Computed values

La2AuAlSe5 (No. 36)
functional: DFT-HSE06
calculated band gap: 1.8 eV